| Formula | System | Functional | Remark | Result |
|---|---|---|---|---|
| V_O in a monoclinic-HfO2(001) stack between TiN(111) electrodes | 4.7 Å from the electrode's outer plane at interface 2, in the monoclinic HfO2, at a site bonded to 3 Hf, 6.3×10¹³ per cm² | LAK | one site in one model | defect charge state in electronic equilibrium with the electrode 0.00 e; Bader electrons gained by the electrode from the defect -0.05 |
| H on O's site in a stack of monoclinic ZrO2(010) between TiN(001) electrodes with 5.5 more O per nm² | 10.0 Å from the electrode's outer plane at interface 1, in the monoclinic ZrO2, at a site bonded to 3 Zr, 9.2×10¹³ per cm² | HSE06 | one site in one model | defect charge state in electronic equilibrium with the electrode 1 e; Bader electrons gained by the electrode from the defect 0.38; nearest-neighbor distance of the H atom, to Zr 2.13 Å; Bader partial charge of H -0.63 e |
| N on O's site in a stack of monoclinic HfO2(001) between Ti3AlC(001) electrodes | 4.6 Å from the electrode's outer plane at interface 1, in the monoclinic HfO2, at a site bonded to 3 Hf, 7.5×10¹³ per cm² | LAK | one site in one model | defect charge state in electronic equilibrium with the electrode -1 e; Bader electrons gained by the electrode from the defect -0.28; Bader partial charge of N -1.82 e |
| O-vacancy defect in a sandwich of Pt(111), amorphous HfO2 and Pt(111) | 5.2 Å from the electrode's outer plane at interface 2, in the amorphous HfO2, at a site bonded to 4 Hf, 9.9×10¹³ per cm² | LAK | one site in one model; the charge is unsure; run without spin | defect charge state in electronic equilibrium with the electrode 2 e |
| hydrogen interstitial in an platinum(111)/amorphous ZrO2/platinum(111) stack | 7.8 Å from the electrode's outer plane at interface 2, in the amorphous ZrO2, 9.9×10¹³ per cm² | LAK | one site in one model; run without spin | defect charge state in electronic equilibrium with the electrode 1 e; Bader electrons gained by the electrode from the defect 0.41; Bader partial charge of H 0.61 e |
| interstitial O in a stack of monoclinic HfO2(010) between Mo(110) electrodes with 5.6 more O per nm² | 6.4 Å from the electrode's outer plane at interface 1, in the monoclinic HfO2, 9.4×10¹³ per cm² | LAK | one site in one model; the defect moves or rebonds away from this site | defect charge state in electronic equilibrium with the electrode -2 e; Bader electrons gained by the electrode from the defect -0.83; Bader partial charge of O -1.36 e |
| La on Zr's site in a stack of orthorhombic Hf0.5Zr0.5O2 between W(001) electrodes with 6.0 more O per nm² | 8.0 Å from the electrode's outer plane at interface 1, in the orthorhombic Hf0.5Zr0.5O2, at a site bonded to 7 O, 7.5×10¹³ per cm² | r2SCAN | one site in one model | defect charge state in electronic equilibrium with the electrode -1 e; Bader electrons gained by the electrode from the defect -0.40; Bader partial charge of La 2.15 e; nearest-neighbor distance of the La atom, to O 2.24 Å |
| F_O in orthorhombic Hf0.5Zr0.5O2 between TiN(111) electrodes with 5.6 extra O per nm² | 7.1 Å from the electrode's outer plane at interface 1, in the orthorhombic Hf0.5Zr0.5O2, at a site bonded to 2 Hf + 1 Zr, 6.3×10¹³ per cm² | LAK | one site in one model; the oxide holds a little charge at the Fermi level | defect charge state in electronic equilibrium with the electrode 0.00 e |
| V_O in an Ru(0001)/a-SiO2/Ru(0001) stack with 1.1 extra O atoms per nm² | 6.4 Å from the electrode's outer plane at interface 2, in the amorphous SiO2, at a site bonded to 2 Si, 10.5×10¹³ per cm² | r2SCAN | one site in one model | defect charge state in electronic equilibrium with the electrode 0.00 e; Bader electrons gained by the electrode from the defect 0.00; shortest Si–Si interatomic distance across the vacancy 2.35 Å |
| O vacancy in a stack of amorphous HfO2 and amorphous SiO2 between TiN(001) electrodes with 1.7 more O per nm² | 9.0 Å from the electrode's outer plane at interface 2 (with the amorphous SiO2) and 1.8 Å from the boundary between the oxides, in the amorphous SiO2, at a site bonded to 2 Si, 8.6×10¹³ per cm² | HSE06 | one site in one model; only metastable here | defect charge state in electronic equilibrium with the electrode 0.00 e; Bader electrons gained by the electrode from the defect 0.00; shortest Si–Si interatomic distance across the vacancy 2.43 Å |
| hydrogen interstitial in an molybdenum(110)/amorphous Al2O3/molybdenum(110) stack | 9.0 Å from the electrode's outer plane at interface 2, in the amorphous Al2O3, 8.9×10¹³ per cm² | LAK | one site in one model | defect charge state in electronic equilibrium with the electrode 1 e |
| interstitial H in a stack of monoclinic HfO2(010) between W(110) electrodes with 5.6 more O per nm² | 10.4 Å from the electrode's outer plane at interface 1, in the monoclinic HfO2, 9.4×10¹³ per cm² | r2SCAN | one site in one model; another charge is nearly as low | defect charge state in electronic equilibrium with the electrode -1 e; Bader electrons gained by the electrode from the defect -0.39; Bader partial charge of H -0.52 e; nearest-neighbor distance of the H atom, to Hf 1.97 Å |
| Al site occupied by La in a stack of amorphous Al2O3 between two TiN(001) contacts with an extra 5.2 O per nm² | 8.9 Å from the electrode's outer plane at interface 2, in the amorphous Al2O3, at a site bonded to 4 O, 8.6×10¹³ per cm² | r2SCAN | one site in one model; includes another atom's leaving its site | defect charge state in electronic equilibrium with the electrode 0.00 e; Bader electrons gained by the electrode from the defect 0.08; Bader partial charge of La 2.13 e; nearest-neighbor distance of the La atom, to O 2.19 Å |